Calculated properties

We ran r2SCAN meta-GGA on Ti3B2C2 (R-3m) and found that its ΔEf is -1.03 eV/atom.
We ran r2SCAN meta-GGA on Ag2S (P212121) and found that its ΔEf is -0.10 eV/atom. As measured, Ag2S (P21/c) has a formation enthalpy of -0.11 eV/atom (298 K).
When MgNaKGeO4 (Pc) is calculated with r2SCAN meta-GGA, the ΔEf is -2.19 eV/atom.
When TlNi2Te2 (I4/mmm) is calculated with r2SCAN+rVV10, the ΔEf is -0.18 eV/atom.
When MoNbNaO6 (Pc) is calculated with r2SCAN meta-GGA, the ΔEf is -2.43 eV/atom.
We ran DFT (PBE) on Al8W2Ti (C2/m) and found that its ΔEf is -0.22 eV/atom.
We ran r2SCAN meta-GGA on Lu4YB2N2 (P-3m1) and found that its ΔEf is -1.09 eV/atom.
When PaH2 (I4/mmm) is calculated with r2SCAN meta-GGA, the ΔEf is -0.30 eV/atom.
When Pd3Ni3Ge2As (P-62m) is calculated with r2SCAN meta-GGA, the ΔEf is -0.38 eV/atom.
When ZrK2As2O6 (R-3m) is calculated with HSE06 hybrid DFT, the ΔEf is -2.07 eV/atom.
We ran r2SCAN meta-GGA on PtCaSr (Pnma) and found that its ΔEf is -0.78 eV/atom.
When Tl3Sr (Pm-3m) is calculated with r2SCAN meta-GGA, the ΔEf is -0.31 eV/atom.
When NiLi3H3 (P4/mmm) is calculated with r2SCAN meta-GGA, the ΔEf is -0.33 eV/atom.
We ran r2SCAN meta-GGA on HgRuCsAs (Cmcm) and found that its ΔEf is -0.40 eV/atom.
When Li3Cu (Pm-3m) is calculated with r2SCAN meta-GGA, the ΔEf is 0.08 eV/atom.
When LiGe2As3 (Cc) is calculated with r2SCAN meta-GGA, the ΔEf is -0.20 eV/atom.